Computed values

Cu2O in Pn-3m, temperature: 300, carriers: electrons, doping: 19 by DFT (r2SCAN) → best-to-worst-axis S²σ ratio at 300 K from AMSET, at the electron concentration that maximizes the best-axis S²σ 1.0, zT_max (n-type, 300 K, assumed κ_lat) 0.28, deformation potential constant E_1 for electrons 6.0 eV, high-frequency dielectric constant used as input to AMSET 8.2, static permittivity entered in the AMSET transport calculation 9.1